Computed values

MgMn2NbO6 (space group P1, no. 1) by r2SCAN+rVV10 -> hole mass (harmonic mean over directions) 2.689 m_e, largest spin moment on one atom 4.187 μB
C6H16Ga2Cl4N2 (space group P-1, no. 2), using the C6H16Al2Cl4N2 cell parameters by r2SCAN+D3(BJ) -> hole mass (harmonic mean over directions) 2.474 m_e
C18H16Cl2N4Pd (space group P-1, no. 2), at a pressure of 1.5 GPa by LDA (remark: doubtful) -> hole mass (harmonic mean over directions) 5.355 m_e
Ga4Se3S (space group Cm, no. 8), strained +1.5% in shear between [010] and [100] by r2SCAN+D3(BJ) -> hole mass (harmonic mean over directions) 0.359 m_e, energy relative to the unstrained cell 0.191 meV/atom, shear stress 0.165 GPa
Pb3Hg2S4Te (space group Imm2, no. 44) by PBEsol (remark: doubtful: it relaxed to a cell whose proportions differ from the given one's by over 8%) -> hole mass (harmonic mean over directions) 1.571 m_e
AlGaNb2O8 (space group Cm, no. 8), uniaxially strained by +1% along [001], zero transverse strain by PBEsol (remark: doubtful) -> hole mass (harmonic mean over directions) 2.667 m_e
SrZnGe2O6 (space group R-3) by PBEsol+D3 (remark: doubtful) -> hole mass (harmonic mean over directions) 1.984 m_e
Na4AuH3 (space group Fmmm, no. 69) by PBEsol -> hole mass (harmonic mean over directions) 0.585 m_e
LiLuS2 (space group R-3m, no. 166), (0001)-plane biaxial strain: -3% by SCAN -> hole mass (harmonic mean over directions) 0.533 m_e
CsYMnCl6 (space group P-31c, no. 163) by r2SCAN (remark: doubtful) -> hole mass (harmonic mean over directions) 4.770 m_e
Mg3WN4 (space group C2/m, no. 12), (001)-plane biaxial strain: -0.5% by mBJ -> hole mass (harmonic mean over directions) 0.920 m_e
KRb3Li4Te4 (space group I4mm, no. 107), (001)-plane biaxial strain: -1% by HISS (remark: doubtful) -> hole mass (harmonic mean over directions) 0.777 m_e
Zn2Si2P3As (space group C2, no. 5) by PBEsol+D3 -> hole mass (harmonic mean over directions) 0.246 m_e
C10H24P2O4 (space group C2/m) by r2SCAN+D3(BJ) -> hole mass (harmonic mean over directions) 2.663 m_e
cubic YOH (space group F-43m) by r2SCAN -> hole mass (harmonic mean over directions) 1.710 m_e
C6H2Br2N2O (space group P2_12_12_1, no. 19), at a pressure of 1 GPa by LDA (remark: doubtful) -> hole mass (harmonic mean over directions) 5.498 m_e
Li2ScAlO4 (space group R-3m) by MS-B86bl -> hole mass (harmonic mean over directions) 1.106 m_e
HfSn2ZrS8 (space group C2/m, no. 12) by r2SCAN -> hole mass (harmonic mean over directions) 0.734 m_e
CdPb4Te2Se3 (space group Cm, no. 8) by PBEsol (remark: doubtful: the gap is so narrow that the bands may be inverted) -> hole mass (harmonic mean over directions) 0.353 m_e
Cd3Zn3SSe5 (space group Cm, no. 8) by r2SCAN -> hole mass (harmonic mean over directions) 0.335 m_e
Cs2PbF6 (space group Fm-3m) by HSE06 (remark: doubtful) -> hole mass (harmonic mean over directions) 6.181 m_e
C10H8I2N2Ni (space group C2/c, no. 15) by PBEsol (remark: doubtful) -> hole mass (harmonic mean over directions) 4.684 m_e
CaAlBSnO6 (space group R3, no. 146) by PBEsol (remark: doubtful) -> hole mass (harmonic mean over directions) 1.680 m_e
LiBSe2 (space group I-42d, no. 122), uniaxial strain ε = -1.5% along [001] by PBEsol -> hole mass (harmonic mean over directions) 0.361 m_e, median energy of the optical transitions 5.756 eV, energy relative to the unstrained cell 0.469 meV/atom, uniaxial stress, positive in tension -0.461 GPa
C5N4 (space group R3c), +2.25% shear strain between [1-100] and [11-20] by r2SCAN+D3(BJ) (remark: doubtful) -> hole mass (harmonic mean over directions) 2.709 m_e
C6H8Br2N2Ni (space group P2/c, no. 13) by SOGGA (remark: doubtful) -> hole mass (harmonic mean over directions) 2.741 m_e
C6H6N4O2 (space group P-1, no. 2), (100)-plane biaxial strain: -1% by rVV10 (remark: doubtful) -> hole mass (harmonic mean over directions) 4.211 m_e
RbCl2 (space group I4/mmm, no. 139) by BEEF-vdW -> hole mass (harmonic mean over directions) 2.216 m_e
C34H22S4 (space group C2/m, no. 12), at a pressure of 0.5 GPa by LDA -> hole mass (harmonic mean over directions) 1.171 m_e
Sr2Ca2Sb2S (space group I4/mmm, no. 139), strained +6.75% in shear between [001] and [110] by PBEsol -> hole mass (harmonic mean over directions) 0.296 m_e, energy relative to the unstrained cell 8.539 meV/atom, shear stress 1.268 GPa
Cs6TeSO8F2 (space group F-43m), +3% biaxial strain in the (111) plane by HSE06 (remark: doubtful) -> hole mass (harmonic mean over directions) 4.833 m_e
silica (SiO2) (space group P6_322, no. 182), uniaxially strained by -2.4% along [0001], zero transverse strain by r2SCAN+D4 -> hole mass (harmonic mean over directions) 1.652 m_e, energy relative to the unstrained cell 7.619 meV/atom, uniaxial stress, positive in tension -6.087 GPa